DFT (PBE) gives Cu2FeSnS4 (I-42m) (+4.5% uniaxial strain along [110]) an average DOS within approximately ±0.2 eV of the Fermi level of 0.338 states/eV per atom, a spin polarization near the Fermi level of -58.43 %, a largest atomic spin magnetic moment of 3.072 μ_B, a ΔE vs. the undeformed cell of 9.238 meV per atom and a uniaxial normal stress (compression negative) of 3.285 GPa.
DFT (PBEsol) gives monoclinic sodium carbonate (+2% uniaxial strain along [001]) a ΔE vs. the undeformed cell of 0.486 meV per atom and a uniaxial normal stress (compression negative) of 0.924 GPa.
rigid-ion Morse (force field) gives lithium strontium orthosilicate (Li₂SrSiO₄) (P3₁21, #152) (at 10 GPa) a cell volume per atom of 10.8 Å³ per atom.
PBE+D3 gives Zn4P2S (P4/mmm) a lowest zone-centre optic mode frequency (negative when imaginary) of -173.2 cm-1.
MACE-MPA-0+D3(BJ) (machine-learned potential) gives TiGeO₄ (Pmn2₁, #31) a cell volume per atom of 10.0 Å³ per atom.
DFT (PBEsol) predicts that Nb₂W₅ (C2/m, #12) (+1% uniaxial strain along [100]) has an average DOS within approximately ±0.2 eV of the Fermi level of 0.426 states/eV per atom, a ΔE vs. the undeformed cell of 1.499 meV per atom and a uniaxial normal stress (compression negative) of 3.026 GPa.
PET-OMat-S (machine-learned potential) predicts that Co₂NBr (P3m1, #156) (remark: without LO-TO splitting) has a top zone-centre optical mode of 567 cm-1.
r2SCAN meta-GGA predicts that HfCrN (Cmmm, #65) (+3.38% shear strain between [100] and [001]) has an average DOS within approximately ±0.2 eV of the Fermi level of 0.623 states/eV per atom, a spin polarization near the Fermi level of 15.52 % and a largest atomic spin magnetic moment of 1.938 μ_B.
PBE+D3 predicts that Ag6SnBi (Pmm2) has an average DOS within approximately ±0.2 eV of the Fermi level of 0.261 states/eV per atom.
DFT (PBE) predicts that a freestanding sheet of bismuth chloride (BiCl₃) (+1.2% biaxial strain in its plane) has an IP of 7.39 eV.
DFT (PBEsol) predicts that GeO (Fm-3m) has a cell volume per atom of 13.0 Å³ per atom.
PET-OMat-S (machine-learned potential) gives CrVS₄ (Cmmm, #65) a formation enthalpy of -0.59 eV per atom.
DFT-LDA gives TiSiGe (C2/m, #12) (+2.4% biaxial strain in the (001) plane) a cell volume per atom of 15.0 Å³ per atom.
DFT (PBEsol) gives LiTaRu₂ (Fm3̄m, #225) a cell volume per atom of 13.8 Å³ per atom.
r2SCAN+D3(BJ) gives WMo₃SeTe₇ (Pm, #6) (+2.4% biaxial strain in the (001) plane) (remark: doubtful) a ΔE vs. the undeformed cell of 12.75 meV per atom.
Vashishta (force field) gives 2H-silicon carbide (P6₃mc, #186) (-0.75% biaxial strain in the (10-10) plane) a ΔE vs. the undeformed cell of 1.560 meV per atom and a mean in-plane normal stress in the tension-positive convention of -3.300 GPa.